Formula & Space group & Case & Theory & Result \\
\hline
ThRuGe2 & Pnma & (101) surface & r2SCAN & ΔE$_{ads}$ of undissociated CH$_4$ at the r²SCAN level -0.26 eV \\
(001)-oriented La$_2$Rh$_2$In surface & P4/mbm, tetragonal & - & r2SCAN & ΔE$_{ads}$ of undissociated CH$_4$ at the r²SCAN level -0.15 eV; energy of dissociatively adsorbed CH$_4$ with adjacent fragments, using the r²SCAN functional 0.44 eV \\
(100)-oriented Ni$_2$IrZn$_2$ surface & C2/m, monoclinic & - & r2SCAN & ΔE$_{ads}$ of undissociated CH$_4$ at the r²SCAN level -0.06 eV \\
(201)-oriented La$_2$Pt$_2$In surface & P4/mbm, tetragonal & - & r2SCAN & ΔE$_{ads}$ of undissociated CH$_4$ at the r²SCAN level -0.19 eV; energy of dissociatively adsorbed CH$_4$ with adjacent fragments, using the r²SCAN functional 0.31 eV \\
(10$\bar{1}$2)-oriented HoAgPb surface & P6$_3$mc, hexagonal & - & r2SCAN & ΔE$_{ads}$ of undissociated CH$_4$ at the r²SCAN level -0.25 eV \\
(001)-oriented Rh$_{14}$Cu$_6$Sn$_9$ surface & C2/m, monoclinic & - & r2SCAN & ΔE$_{ads}$ of undissociated CH$_4$ at the r²SCAN level -0.18 eV \\
Ni$_2$NdP$_2$ & I4/mmm, No. 139 & (103)-oriented surface & r2SCAN & ΔE$_{ads}$ of undissociated CH$_4$ at the r²SCAN level -0.18 eV \\
Rh2HfSn & Fm-3m & (110) surface & r2SCAN & ΔE$_{ads}$ of undissociated CH$_4$ at the r²SCAN level -0.26 eV \\